1. interstitial H in amorphous Ga-Zn-O with an Ga/Zn atomic ratio of 5/1: r2SCAN (remark: a learned potential made the glass; not checked against measurements; the RPA puts such levels lower in energy) sample-to-sample spread (1σ) in the +1/-1 transition level, with each charge at its most stable site and only the hydride form at charge -1 0.12 eV, spread (σ) between samples of the ε(+1/-1) level, each charge at its own most stable site 0.15 eV
2. bare W(110), reaction MoCl5 → MoCl4* + Cl* at a full inhibitor layer of iodoethane (bound by EtI → C2H4* + I* + ½ H2; 2.7 per nm²), less one molecule per cell,, 1.48 nm² cell: rev-vdW-DF2//r²SCAN+rVV10 (remark: not checked against measurements; its electronic state is in doubt; the inhibitors move aside, over an unknown barrier; the reference layer relaxed to a lower form) E(adsorbed products) − E(separated reactants) -5.33 eV
3. bcc-Mo(110)/rs-TaN(111)/bcc-Mo(110) with an Ta-terminated, 11-atomic-layer TaN film, bottom layer first, near-coincidence cell with 6, 5 and 6 surface unit cells, strain no more than 0.9%, twist angles between neighbouring crystals' close-packed directions θ1 = 19°, θ2 = 19°: r2SCAN (remark: an idealized interface) lower molybdenum net Bader charge per unit area -1.9 e/nm², net charge per unit area of the TaN from Bader analysis 3.7 e/nm², net charge per unit area of the top Mo from Bader analysis -1.9 e/nm²
4. H_i near the a-ZrO2/a-Al2O3 interface, z = 3.3 Å into a-ZrO2 (z = 0 at interface 1), nearest bonded atoms 1 O at q = +1 and 2 Zr at q = -1: HSE06 (remark: one site in one model; one charge is only metastable; the glass itself may hold the carrier; this method missed its lab check) defect level (+1/0) above EV of a-ZrO2 5.81 eV, CTL (+1/0) depth below the a-ZrO2 CBM -0.75 eV, defect level (+1/0) above EV of a-Al2O3 5.85 eV, CTL (+1/0) depth below the a-Al2O3 CBM -0.41 eV
5. freestanding ZrO2 membrane with (111) faces and 3 cation layers, derived from the polar oIII polymorph (Pca2_1), polar along c, each face carrying 4 × 2 F in place of 4 O per 46 Å²: r²SCAN+rVV10 (remark: not checked against measurements; it may have no barrier to the lower form; only metastable) cation layer 1–2 spacing (numbering from the +P face) 3.200 angstrom, cation layer 2–3 spacing (numbering from the +P face) 3.102 angstrom
6. B3-type GaN with Sb at 4.17% cation-site occupancy, zero pressure, one Ga46Sb2N48 SQS: LDA (remark: not checked against measurements) relative energy (wurtzite phase = 0) 15.6 meV per formula unit
7. otherwise H-terminated Si(001)-(2×1), reaction InCl3(g) → InCl2* + Cl* (dissociative adsorption) at the two atoms of one dimer (bare Si and bare Si), 2.36 nm² surface cell: r²SCAN+rVV10 zero-point correction to the reaction energy (from the separated reactants to the product) 0.04 eV
8. gaseous TaF5(py)⁺, doublet, cation of: pentafluoro(pyridine)tantalum: ωB97X-D3(BJ) E_ZPE 2.735 eV
9. freestanding HfO2 membrane with (101) faces and 8 cation layers, derived from the polar oIII polymorph (Pca2_1), polar axis ∥ c, biaxial strain ε = +3%, uncapped: LDA on r²SCAN+rVV10 geometries (remark: not checked against measurements; it may have no barrier to the lower form; only metastable) electron potential energy in vacuum outside the positive polar surface minus that outside the negative one -1.30 eV
10. TiN(111), with a full layer of O in the places of the next N, and H on one O in three, carrying the product of O-H* + RuCp2 → O-Ru(C5H5)* + CpH, reaction Ru(C5H5)* + H2 → RuH* + CpH, 0.93 nm² surface unit cell: optB88-vdW//r²SCAN+rVV10 (remark: not checked against measurements; a higher saddle may lie on the way; an unconfirmed saddle; its electronic state is in doubt; the saddle covers only an earlier part of the step) Ea from the adsorbed state 1.95 eV, apparent barrier (transition state vs. separated reactants) 1.82 eV
11. TiI3* on γ-TiAl(110) with Al termination: RPBE//rev-vdW-DF2 (remark: the same calculation in rev-vdW-DF2 missed its lab check) energy of adsorption (negative = exothermic) -1.87 eV, reaction energy of formation from solid titanium, gaseous HI and gaseous H2 -4.47 eV
12. cyclopentadienyl overlayer on Mo5Si3(110) (Si-terminated), 1.01 nm² surface supercell: r²SCAN+rVV10//rev-vdW-DF2 (remark: not checked against measurements; at best metastable in rev-vdW-DF2) mean energy of formation per adsorbate from CH4(g) and H2(g) at 6.0 per nm² 6.83 eV
13. bare amorphous InGaZnO4, F atom (bonded to Ga of the surface; F-surface Ga 1.86 Å) of reacted NF3 (split into NO (with O from the slab, on O), F (on In and Zn) and 2 × F (on Ga)), coverage 0.86 per nm²: PBEsol ΔSCF on r²SCAN+rVV10 geometries (remark: not checked against measurements; one small patch, and a learned potential made the glass; other products may be lower) chemical shift ΔEb of the fluorine 1s binding energy relative to fluorine bonded to nitrogen in NF3 vapour -4.69 eV
14. reaction CH2NC* → CH2* + CN* on Si-terminated MnP-type RhSi(011) (axes b < a < c): r²SCAN+rVV10//rev-vdW-DF2 (remark: not checked against measurements) ΔE_rxn (species adsorbed separately) 0.07 eV
15. perovskite SrTiO3 with 1 Y and 1 Nb both substituting for Ti per 8 formula units, lowest-energy configuration found, zero stress, space group P1, pseudocubic axes with a ≤ b ≤ c: PBEsol (remark: not checked against measurements; the cell is polar, so this may be a frozen ferroelectric's response; omits the quantum motion that keeps real SrTiO3 non-polar; includes local shifts around the defects) point-charge polarization with formal ionic charges 24.9 μC cm⁻²
16. indium gallium oxide (amorphous, 1 In per 2 Ga), Ga atom (bonded to 4 O at 1.80 to 1.92 Å), non-defective cell, melt-quench realization 2: r2SCAN (remark: such values missed their lab check; a learned potential made the glass) ⁷¹Ga NMR quadrupolar coupling parameter C_Q -18.8 MHz, quadrupole asymmetry parameter η 0.45